hexagonal MoZr3C2N2 in P-6m2 | r2SCAN | ab-plane electron-phonon resistivity at 300 K 49.24 μΩ cm | c-axis ρe-ph at 300 K 50.40 μΩ cm | λe-ph 0.353 | electron mean free path at 300 K 7.277 nm
Ba2MgInAu4Zn4 in C2/m | PBEsol | V/N 22.1 Å³/atom
CoNiSn2 in P-3m1 | PET-OMat-S (machine-learned potential) | formation energy per atom -0.14 eV atom⁻¹
monoclinic BAl3P3As in Pm | optB88-vdW | softest optical mode frequency at q = 0 (negative if unstable) 83.01 cm-1
BaSr3Ni4Si4 in I4mm, at 4 GPa | N12 | computed band gap 0.00 eV
orthorhombic ordered MoSb0.5P0.5 in Pmn21 | AM05 | formation energy per atom -0.26 eV atom⁻¹
rhombohedral ordered Mg0.5Cd0.5S in R3m, +1.5% biaxial strain in the (0001) plane | r2SCAN | V/N 24.4 Å³/atom
PtSnTe3S in P3m1 | LDA (remark: doubtful: it includes the strain energy of another functional's geometry) | formation energy per atom -0.30 eV atom⁻¹
Ag3AuIn8 in Pm-3m | PBEsol | formation energy per atom -0.08 eV atom⁻¹
rhombohedral TiMn2CdO6 in R3 | r2SCAN (remark: doubtful) | hole effective mass (harmonic mean over directions) 1.143 m_0
CaF2 in Fm-3m, +2% biaxial strain in the (110) plane | r2SCAN | crystallographic density Dx 3.149 g/cc | avg. NN distance rNN 2.353 Å | shortest center-to-vertex distance in the Ca coordination polyhedron 2.353 Å | maximum first-shell Ca–neighbour separation r_max 2.395 Å | strain perpendicular to the (110) plane -1.647 %; vs experimental value: unstrained CaF2 (cubic, Fm-3m): density = 3.18 g/cm³ (293 K)
Mo4Si2CN in P-3m1, on the lattice of Ti4Si2CN | r²SCAN-L | electronic DOS in a window of about ±0.2 eV centered on the Fermi energy 0.860 states/eV per atom